Simulation summary

Compound	Space group	Theory	Remark	Energy of mixing from PbTe and PbS in the Fm-3m structure [meV/atom]
Pb$_{4}$Te$_{3}$S	Pm$\bar{3}$m	PBE	doubtful: it includes the strain energy of another functional's geometry	56.55